planar-constrained hexagonal h-AlN with 8.33% of the cations replaced by La, in-plane cell vectors of the wurtzite phase's (0001) plane scaled by +2% biaxial strain, one special quasi-random Al₄₄La₄N₄₈ cell
functional: r2SCAN meta-GGA
remark: not checked against measurements
energy relative to the wurtzite film: 326.6 meV per formula unit

gas-phase reaction GeH3(NEtMe) → GeH3(NHMe) + C2H4
functional: r2SCAN-D4//PBE0-D3(BJ)
remark: not checked against measurements
298 K reaction enthalpy: 82.1 kJ mol⁻¹